Calculated properties

formula & case & method & remark & quadrupole coupling C_Q of ¹⁷O [MHz] \\
\hline
amorphous In-Ga-Zn oxide (In:Ga:Zn = 2:1:3) & O atom (bonded to 2 Ga and 1 Zn; 3.10 Å from the defect) at interstitial H (charge +1; as a hydroxyl; nearest metals Ga at 2.5 Å, In at 2.5 Å, Ga at 2.8 Å, Zn at 2.9 Å and In at 2.9 Å) & HSE06 on r2SCAN geometries & such values missed their lab check; a learned potential made the glass & 6.08 \\
amorphous In-Ga-Zn oxide (In:Ga:Zn = 1:4:1) & O atom (bonded to 2 Ga and 1 Zn; to 2 Ga without the defect; 3.54 Å from the defect) at interstitial H (charge -1; as a hydroxyl; nearest metals Ga at 2.3 Å, Ga at 2.5 Å, Ga at 2.5 Å, Ga at 2.9 Å and In at 3.3 Å) & LAK on r2SCAN geometries & such values missed their lab check; a learned potential made the glass; metals trap two of the electrons, and in HSE06 such forms are almost never as stable as charge +1; includes a lasting rearrangement of the glass & 4.98 \\
a-InZnO (In:Zn = 2:1) & O atom (bonded to 1 In and 3 Zn at 2.00 to 2.09 Å), no defects, quench #7 & r2SCAN with semicore states & such values missed their lab check; a learned potential made the glass & 4.17 \\
a-InZnO (In:Zn = 5:1) & O atom (bonded to 2 In and 2 Zn; 2.94 Å from the defect) at an O vacancy (charge 0; the missing O was bonded to 3 In; nearest metals In at 1.5 Å, In at 1.9 Å, In at 2.7 Å, In at 2.8 Å and Zn at 2.9 Å) & HSE06 on r2SCAN geometries & such values missed their lab check; a learned potential made the glass & -1.87 \\